DFT results

According to PET-OMAD-S (machine-learned potential), AsP (Cmc21) (remark: doubtful: it includes the strain energy of another functional's geometry) has a formation energy of 0.1 eV per atom.
According to PBEsol, tin sulfide (SnS$_2$) (Fd-3m) has a formation energy of -0.4 eV per atom. As measured, SnS2 (P-3m1) has a formation enthalpy of -154 kJ/mol (298 K).
At the vdW-DF-C09 level, HfGeZrTiO$_8$ (Pm) (remark: doubtful: it includes the strain energy of another functional's geometry) shows a formation energy of -3.1 eV per atom.
According to r²SCAN, niobium vanadium molybdenum oxide (NbVMoO$_8$) (Cm) has a formation energy of -2.5 eV per atom.
At the PBE level, palladium silicide (Pd$_2$Si) (P-62m) (remark: doubtful: it includes the strain energy of another functional's geometry) shows a formation energy of -0.6 eV per atom. As measured, it has a formation enthalpy of -240 kJ/mol (298 K).
According to PET-OMat-S (machine-learned potential), intermetallic Li$_2$AgPd (Fm-3m) has a formation energy of -0.4 eV per atom.
According to PBEsol, TiW (Cmmm) (remark: doubtful: it includes the strain energy of another functional's geometry) has a formation energy of 0.0 eV per atom.
At the PBEsol level, β-quartz SiO$_2$ shows a formation energy of -2.9 eV per atom. When SiO2 (alpha quartz, P3121) is measured, the formation enthalpy is -910.7 kJ/mol (single crystal, 298.15 K).
According to r2SCAN+rVV10, a nanosheet of WSSe (Cm) (1 ML) (remark: doubtful: it includes the strain energy of another functional's geometry) has a formation energy of -0.7 eV per atom.
At the SevenNet-l3i5 (machine-learned potential) level, hafnium zirconium tin oxide (HfZr$_2$SnO$_8$) (P-1) shows a formation energy of -2.9 eV per atom.
At the PBEsol level, magnesium yttrium germanide (MgY$_2$Ge$_2$) (P4/mbm) shows a formation energy of -0.9 eV per atom.
According to WC, ordered Ge$_{1.5}$Si$_{1.5}$N$_4$ (C2) (remark: doubtful: it includes the strain energy of another functional's geometry) has a formation energy of -0.6 eV per atom.